First-principles data

Crystal, Symmetry, Method, Result
PaSr2Li3Se6, "C2/m, monoclinic", HSE, computed smallest valence-to-conduction band separation at the same k-point 2.75 eV; bandgap calculated with spin–orbit coupling (SOC) 2.68 eV; computed Eg^dir (with SOC) 2.68 eV
NaPaAs2, R-3m, r2SCAN+rVV10, computed smallest valence-to-conduction band separation at the same k-point 1.29 eV; bandgap calculated with spin–orbit coupling (SOC) 1.11 eV
CdAg2Br2Cl2, "Pmn21, orthorhombic", r2SCAN+rVV10, computed smallest valence-to-conduction band separation at the same k-point 2.03 eV
Mg2InTaN4, I-42m, HSE, computed smallest valence-to-conduction band separation at the same k-point 3.74 eV; bandgap calculated with spin–orbit coupling (SOC) 3.16 eV; computed Eg^dir (with SOC) 3.66 eV